With r2SCAN+rVV10, we obtain for a Cl atom (bonded to Zr; one of 4 alike) of intact adsorbed ZrCl4 on (2×1)-reconstructed Si(100) surface with each dimer atom capped by one F (at a coverage of 0.85/nm²) (remark: at best metastable, as a reacted form is lower) an interatomic distance between bonded Cl and Zr atoms of 2.32 Å and a Δz above the uppermost heavy atom of the adsorbate-free surface of 3.0 Å.